compound & space group & method & energy relative to the P-3m1 order [meV/atom] \\
\hline
Mg2ZnO3 & P63/mmc & DFT (r2SCAN) & -2.466 \\